First-principles data

Crystal	Space group	Case	Functional	Remark	Result
a-SiO2 slab with 4.1 surface OH per nm²	-	MoO2Cl2 adsorbed on a full inhibitor layer of methanesulfonic acid (bound by MeSO3H + OH* → CH3SO3* + H2O; 3.4 per nm²), simulation cell cross-section 1.45 nm²	HSE06-D3(BJ)//r²SCAN+rVV10	not checked against measurements; one patch of a glass that a learned potential made; the slab has a lower form	molecular adsorption energy (negative if bound) -0.71 eV
gallium zinc oxide (amorphous, 1 Ga per 5 Zn)	-	Ga atom (bonded to 4 O at 1.83 to 1.90 Å), no defects, quench #1	LAK on r²SCAN geometries	such values missed their lab check; a learned potential made the glass	quadrupole coupling C_Q of ⁷¹Ga 22.0 MHz
chromium boride Cr5B3	I4/mcm	r²SCAN geometry	LAK + Boltzmann transport with a constant mean free path	the same calculation in r2SCAN missed its lab check	ordinary weak-field Hall coefficient at 295 K (negative if electron-like) (field along a) -1.18 ×10⁻¹⁰ m³/C; ordinary weak-field Hall coefficient at 295 K (negative if electron-like) (field along c) -2.34 ×10⁻¹⁰ m³/C; ordinary weak-field Hall coefficient at 295 K (negative if electron-like) (averaged over directions) -1.57 ×10⁻¹⁰ m³/C
D024 Pt3Hf	P63/mmc	r²SCAN geometry	HSE06 + Boltzmann transport with a constant relaxation time	the same calculation in r2SCAN missed its lab check on Hall coefficients for a constant mean free path; a component's sign depends on the scattering that is assumed	ordinary weak-field Hall coefficient at 295 K (negative if electron-like) (field along a) 21.7 ×10⁻¹⁰ m³/C; ordinary weak-field Hall coefficient at 295 K (negative if electron-like) (field along c) 94.3 ×10⁻¹⁰ m³/C; ordinary weak-field Hall coefficient at 295 K (negative if electron-like) (averaged over directions) 45.9 ×10⁻¹⁰ m³/C